DFT results

PBEsol ΔSCF on r2SCAN+rVV10 geometries predicts that a surface Hf atom (bonded to 6 O, and to Cl of the adsorbate; 2.4 Å below the adsorbate-free surface's top heavy atom) beside reacted HCl (split into Cl (on Hf) and H (on O)) on hydroxylated monoclinic (-111) HfO2 with surface densities of 2.3 × 10¹⁴ cm⁻² terminal OH, 2.3 × 10¹⁴ cm⁻² bridging OH and 2.3 × 10¹⁴ cm⁻² H2O (adsorbed at a surface density of 0.76 × 10¹⁴ per cm²) (remark: its lab check passed, but had no case like this; its calibration, in a metal, may not carry over; other products may be lower; less sure for a transition metal in a compound) has a Hf 4f7/2 binding energy (referenced to the vacuum level of the adsorbate-free surface, calibrated to one measured line) of 20.72 eV.
HSE06 ΔSCF on r2SCAN+rVV10 geometries predicts that a Hf atom (in Cl3Hf; bonded to 3 Cl, and to 3 O of the surface) of reacted HfCl4 (split into Cl3Hf (on O and Y) and Cl (on Y)) on bixbyite Y2O3 exposing an adsorbate-free (111) plane (adsorbed at a surface density of 0.52 × 10¹⁴ per cm²) (remark: its lab check passed, but had no case like this; its calibration, in a metal, may not carry over; other products may be lower; less sure for a transition metal in a compound) has a Hf 4f7/2 binding energy (referenced to the vacuum level of the adsorbate-free surface, calibrated to one measured line) of 20.93 eV.
r2SCAN ΔSCF on r2SCAN+rVV10 geometries gives a Hf atom (bonded to 3 N and C, and to 3 N of the surface) of intact adsorbed HfCp(NMe2)3 on clean β-Si3N4(0001) slab (adsorbed at a surface density of 0.67 × 10¹⁴ per cm²) (remark: its lab check passed, but had no case like this; the surface is metastable, as it has a lower form; partly dissociated, with a bond stretched by over 18%; its calibration, in a metal, may not carry over; at best metastable, as a reacted form is lower; less sure, as electrons probably drifted into a level that the hole pulls down; less sure for a transition metal in a compound) a Hf 4f7/2 binding energy (referenced to the vacuum level of the adsorbate-free surface, calibrated to one measured line) of 22.22 eV.
PBEsol ΔSCF on r2SCAN+rVV10 geometries gives a Hf atom (bonded to 4 O, and to 2 Cu of the surface) of intact adsorbed Hf(OtBu)4 on bare (111)-oriented copper surface (adsorbed at a surface density of 0.67 × 10¹⁴ per cm²) (remark: its lab check passed, but had no case like this; its calibration, in a metal, may not carry over; less sure for a transition metal in a compound) an E_B(Hf 4f7/2) (E_F = 0, calibrated to one experimental line) of 15.68 eV.
RPBE ΔSCF on r2SCAN+rVV10 geometries gives a Hf atom (bonded to 4 O, and to 3 N of the surface) of intact adsorbed Hf(OMe)4 on fully NH-covered TiN(111), with NH on the N sites that continue the bulk lattice (adsorbed at a surface density of 1.08 × 10¹⁴ per cm²) (remark: its lab check passed, but had no case like this; an idealized termination; its calibration, in a metal, may not carry over; less sure for a transition metal in a compound) an E_B(Hf 4f7/2) (E_F = 0, calibrated to one experimental line) of 15.66 eV.
r2SCAN ΔSCF on r2SCAN+rVV10 geometries gives a Hf atom (bonded to 4 N, and to 2 Si of the surface) of intact adsorbed Hf(NEtMe)4 on TiSi2(001) (Strukturbericht C54, clean surface) (adsorbed at a surface density of 0.64 × 10¹⁴ per cm²) (remark: its lab check passed, but had no case like this; the thin slab distorts; the surface is metastable, as it has a lower form; its calibration, in a metal, may not carry over; less sure for a transition metal in a compound) an E_B(Hf 4f7/2) (E_F = 0, calibrated to one experimental line) of 15.68 eV.
r2SCAN ΔSCF on r2SCAN+rVV10 geometries predicts that a Hf atom (in C6H16HfN2O; bonded to O and 2 N, and to 2 O of the surface) of the adsorbed product of the step O-Hf(NEtMe)3* + O → O-HfO(NEtMe)2* + NEtMe (earlier: Hf(NEtMe)4 binds at O-H and loses NEtMe as HNEtMe) on α-cristobalite SiO2(101) with 4.9 Q³ silanols/nm² (adsorbed at a surface density of 0.61 × 10¹⁴ per cm²) (remark: its lab check passed, but had no case like this; its calibration, in a metal, may not carry over; the product may have lower forms; less sure for a transition metal in a compound) has a Hf 4f7/2 binding energy (referenced to the vacuum level of the adsorbate-free surface, calibrated to one measured line) of 21.42 eV.
HSE06 ΔSCF on r2SCAN+rVV10 geometries gives a Hf atom (in C9H24HfN3; bonded to 3 N, and to 2 Cl and O of the surface) of the adsorbed product of the step O-H* + Hf(NEtMe)4 → O-Hf(NEtMe)3* + HNEtMe on chlorine-passivated α-Al2O3(0001), 5.1 terminal Cl + 5.1 bridging OH per nm² (adsorbed at a surface density of 0.73 × 10¹⁴ per cm²) (remark: its lab check passed, but had no case like this; its calibration, in a metal, may not carry over; the product may have lower forms; less sure for a transition metal in a compound) a Hf 4f7/2 binding energy (referenced to the vacuum level of the adsorbate-free surface, calibrated to one measured line) of 23.75 eV.